Computed values

gas-phase reaction Ge(mmp)2 → Ge(mmp) + mmp, mmp: 1-methoxy-2-methyl-2-propoxo
functional: ωB97M(2)//PBE0-D3(BJ)
remark: not checked against measurements
DH_298 (bond dissociation enthalpy): 413.9 kJ/mol

gas-phase reaction CH3F → CH2F + H
functional: PBE0-D3(BJ)
DH_298 (bond dissociation enthalpy): 405.8 kJ/mol
ΔrS(298 K, 1 bar): 122 J/(mol K)

gas-phase reaction CuCl(CO) → CuCl + CO
functional: CCSD(T)//PBE0-D3(BJ)
DH_298 (bond dissociation enthalpy): 180.2 kJ/mol

gas-phase reaction SnMe3(OSiH3) → SnMe3 + OSiH3
functional: r2SCAN-D4//PBE0-D3(BJ)
remark: not checked against measurements
DH_298 (bond dissociation enthalpy): 404.0 kJ/mol

the gas-phase reaction Ti(NMe2)(OH)3 → Ti(NMe2)(OH)2 + OH
functional: ωB97M-V//PBE0-D3(BJ)
remark: not checked against measurements
DH_298 (bond dissociation enthalpy): 431.7 kJ/mol
reaction Gibbs free energy at 298 K and 1 bar: 388 kJ/mol
reaction Gibbs free energy at 500 K and 1 bar: 358 kJ/mol
reaction Gibbs free energy at 700 K and 1 bar: 329 kJ/mol

the gas-phase reaction WO(OEt)4 → WO(OEt)3 + OEt
functional: PBE0-D3(BJ)
remark: not checked against measurements
DH_298 (bond dissociation enthalpy): 349.2 kJ/mol
ΔrS(298 K, 1 bar): 211 J/(mol K)

the gas-phase reaction AlH2(iBu) → AlH2 + iBu
functional: ωB97M(2)//PBE0-D3(BJ)
remark: not checked against measurements
DH_298 (bond dissociation enthalpy): 331.4 kJ/mol

gas-phase reaction In(OAc) → In + OAc
functional: ωB97M-V//PBE0-D3(BJ)
remark: not checked against measurements; spin-orbit coupling is treated only roughly
DH_298 (bond dissociation enthalpy): 428.5 kJ/mol
reaction Gibbs free energy at 298 K and 1 bar: 392 kJ/mol
reaction Gibbs free energy at 500 K and 1 bar: 367 kJ/mol
reaction Gibbs free energy at 700 K and 1 bar: 341 kJ/mol

gas-phase reaction AlBr3(NCMe) → AlBr3 + MeCN, NCMe: acetonitrile
functional: PBE0-D3(BJ)
remark: this method missed its lab check
DH_298 (bond dissociation enthalpy): 115.5 kJ/mol
ΔrS(298 K, 1 bar): 143 J/(mol K)

gas-phase reaction GeF2Cl2 → GeF2Cl + Cl
functional: ωB97M(2)//PBE0-D3(BJ)
DH_298 (bond dissociation enthalpy): 387.3 kJ/mol

gas-phase reaction BCl(NH2)2 → B(NH2)2 + Cl
functional: ωB97M(2)//PBE0-D3(BJ)
remark: not checked against measurements
DH_298 (bond dissociation enthalpy): 519.5 kJ/mol

the gas-phase reaction Ir(C5Me5)(cod) → Ir(cod) + C5Me5, cod: 1,5-cyclooctadiene
functional: ωB97M(2)//PBE0-D3(BJ)
remark: not checked against measurements; far from the other functionals
DH_298 (bond dissociation enthalpy): 524.8 kJ/mol

the gas-phase reaction S(NH2)2 → S(NH2) + NH2
functional: r2SCAN-D4//PBE0-D3(BJ)
remark: not checked against measurements
DH_298 (bond dissociation enthalpy): 233.5 kJ/mol

gas-phase reaction ReI(CO)5 → Re(CO)5 + I
functional: r2SCAN-D4//PBE0-D3(BJ)
DH_298 (bond dissociation enthalpy): 241.0 kJ/mol

gas-phase reaction GaF(OH)2 → GaF(OH) + OH
functional: ωB97M-V//PBE0-D3(BJ)
remark: not checked against measurements
DH_298 (bond dissociation enthalpy): 415.0 kJ/mol
reaction Gibbs free energy at 298 K and 1 bar: 367 kJ/mol
reaction Gibbs free energy at 500 K and 1 bar: 334 kJ/mol
reaction Gibbs free energy at 700 K and 1 bar: 302 kJ/mol

gas-phase reaction Zr(NMe2)3(OiPr) → Zr(NMe2)2(OiPr) + NMe2
functional: PBE0-D3(BJ)
remark: not checked against measurements
DH_298 (bond dissociation enthalpy): 350.2 kJ/mol
ΔrS(298 K, 1 bar): 192 J/(mol K)

gas-phase reaction Mg(iPr-fmd)2 → Mg(iPr-fmd) + iPr-fmd, iPr-fmd: N,N'-diisopropylformamidinato
functional: ωB97M(2)//PBE0-D3(BJ)
remark: not checked against measurements
DH_298 (bond dissociation enthalpy): 439.3 kJ/mol

gas-phase reaction Al(CH2Ph)Cl2 → AlCl2 + CH2Ph
functional: CCSD(T)//PBE0-D3(BJ)
remark: not checked against measurements
DH_298 (bond dissociation enthalpy): 293.4 kJ/mol

gas-phase reaction AlMe2(hfac) → AlMe2 + hfac, hfac: hexafluoroacetylacetonato
functional: PBE0-D3(BJ)
remark: not checked against measurements
DH_298 (bond dissociation enthalpy): 567.1 kJ/mol
ΔrS(298 K, 1 bar): 216 J/(mol K)

gas-phase reaction WOCl4(CO) → WOCl4 + CO
functional: ωB97M(2)//PBE0-D3(BJ)
remark: this method missed its lab check
DH_298 (bond dissociation enthalpy): 29.4 kJ/mol

gas-phase reaction Al(nPr)3 → Al(nPr)2 + nPr
functional: CCSD(T)//PBE0-D3(BJ)
remark: not checked against measurements
DH_298 (bond dissociation enthalpy): 327.7 kJ/mol

gas-phase reaction BMe → B + Me
functional: PBE0-D3(BJ)
remark: not checked against measurements
DH_298 (bond dissociation enthalpy): 385.6 kJ/mol
ΔrS(298 K, 1 bar): 125 J/(mol K)

gas-phase reaction MgClI → MgCl + I
functional: CCSD(T)//PBE0-D3(BJ)
remark: not checked against measurements
DH_298 (bond dissociation enthalpy): 325.5 kJ/mol

the gas-phase reaction Hf(NMe2)3(StBu) → Hf(NMe2)3 + StBu
functional: ωB97M(2)//PBE0-D3(BJ)
remark: not checked against measurements
DH_298 (bond dissociation enthalpy): 404.6 kJ/mol

the gas-phase reaction CdF → Cd + F
functional: PBE0-D3(BJ)
DH_298 (bond dissociation enthalpy): 248.2 kJ/mol
ΔrS(298 K, 1 bar): 85 J/(mol K)

the gas-phase reaction AsH3 → AsH2 + H
functional: ωB97M-V//PBE0-D3(BJ)
DH_298 (bond dissociation enthalpy): 306.4 kJ/mol
reaction Gibbs free energy at 298 K and 1 bar: 271 kJ/mol
reaction Gibbs free energy at 500 K and 1 bar: 247 kJ/mol
reaction Gibbs free energy at 700 K and 1 bar: 222 kJ/mol

gas-phase reaction InMe3(NH3) → InMe3 + NH3
functional: r2SCAN-D4//PBE0-D3(BJ)
remark: this method missed its lab check
DH_298 (bond dissociation enthalpy): 62.7 kJ/mol

gas-phase reaction SiMe2 → SiMe + Me
functional: ωB97M-V//PBE0-D3(BJ)
DH_298 (bond dissociation enthalpy): 317.3 kJ/mol
reaction Gibbs free energy at 298 K and 1 bar: 275 kJ/mol
reaction Gibbs free energy at 500 K and 1 bar: 246 kJ/mol
reaction Gibbs free energy at 700 K and 1 bar: 217 kJ/mol

gas-phase reaction Rh(C5Me5)(cod) → Rh(C5Me5) + cod, cod: 1,5-cyclooctadiene
functional: ωB97M(2)//PBE0-D3(BJ)
remark: not checked against measurements
DH_298 (bond dissociation enthalpy): 421.4 kJ/mol

gas-phase reaction SiMe3I → SiMe3 + I
functional: ωB97M-V//PBE0-D3(BJ)
DH_298 (bond dissociation enthalpy): 338.3 kJ/mol
reaction Gibbs free energy at 298 K and 1 bar: 298 kJ/mol
reaction Gibbs free energy at 500 K and 1 bar: 270 kJ/mol
reaction Gibbs free energy at 700 K and 1 bar: 243 kJ/mol

gas-phase reaction MoCl3(OH)2 → MoCl3(OH) + OH
functional: r2SCAN-D4//PBE0-D3(BJ)
remark: not checked against measurements
DH_298 (bond dissociation enthalpy): 293.6 kJ/mol

the gas-phase reaction Zn(NHMe)2 → Zn(NHMe) + NHMe
functional: ωB97M-V//PBE0-D3(BJ)
remark: not checked against measurements
DH_298 (bond dissociation enthalpy): 317.4 kJ/mol
reaction Gibbs free energy at 298 K and 1 bar: 266 kJ/mol
reaction Gibbs free energy at 500 K and 1 bar: 229 kJ/mol
reaction Gibbs free energy at 700 K and 1 bar: 192 kJ/mol